Q: What does DFT (r2SCAN) give for Bi2Pd7Se2 in C2/m, #12?
A: The ΔH_f is -0.22 eV/atom.